Simulation summary

compound & space group & theory & result \\
\hline
vacancy-ordered double perovskite WCs2Cl6 & Fm-3m, no. 225 & r2SCAN+U+rVV10 & minimum tungsten–chlorine bond distance d_min 2.40 Å; minimum cesium–chlorine bond distance d_min 3.61 Å \\
Ca4GeP & P4/mmm, no. 123 & r²SCAN & Ge quadrupolar coupling constant CQ (absolute value) 4.71 MHz; Ge NQR frequency ν_NQR (highest line) 0.785 MHz; EFG Vzz (P) -0.27 ×10²¹ V/m²; η of the EFG at P 0.00 \\